Simulation summary

| formula | space group | system | method | S (p = 10¹⁹ cm⁻³, T = 300 K, constant τ) [uV/K] | m*_cond (10¹⁹ holes/cm³, 300 K) [m_e] | Fermi surface complexity factor at a hole concentration of 10¹⁹ cm⁻³ and 300 K | maximum p-type power factor at 300 K (τ = 10 fs) [μW/(cm K²)] | p-type PF_max (best axis, 300 K, τ = 10 fs) [μW/(cm K²)] | p-type PF_best/PF_worst at 300 K and the optimal doping for the best axis |
|---|---|---|---|---|---|---|---|---|---|
| Cs3Nb2Cl15 | P321 | temperature: 300, bands: hse06, doping: 19 | Boltzmann transport at a constant relaxation time (r²SCAN's bands fitted to HSE06's, with spin-orbit coupling) | 370 | 0.34 | 11.7 | 22.1 | 66.2 | 1000 |
| sulvanite-type Cu3TaSe4 | - | temperature: 300, bands: hse06, doping: 19 | Boltzmann transport at a constant relaxation time (r²SCAN's bands fitted to HSE06's, with spin-orbit coupling) | 347 | 0.77 | 2.6 | 13.9 | 13.9 | 1.0 |